Task: estimate the r2SCAN result for monoclinic Sr$_{3}$Ca$_{3}$CoCu$_{2}$Al$_{3}$ (Cm, #8) (1 GPa).
Answer: longest Sr–neighbour distance in the first coordination sphere 3.357 Å and (V − V$_{0}$)/V$_{0}$ -3.933 %

Q: What does r2SCAN give for monoclinic SrCu$_{2}$Sn$_{2}$ (C2/m, #12) (uniaxially strained by +2% along [001])?
A: The longest Sr–neighbour distance in the first coordination sphere is 3.844 Å and the mean transverse strain ε$_{trans}$ is -0.526 %.

Task: estimate the r2SCAN result for SrSnO3 (Cmcm) (+0.8% uniaxial strain along [100]).
Answer: longest Sr–neighbour distance in the first coordination sphere 2.641 Å and mean transverse strain ε$_{trans}$ -0.131 %

Q: What does r2SCAN give for SrMoF6 (I4/m) (-2% uniaxial strain along [110]) (remark: doubtful: the cells may differ in a second way, such as a distortion that only some of them made, so their differences needn't come from the stated change)?
A: The longest Sr–neighbour distance in the first coordination sphere is 2.433 Å.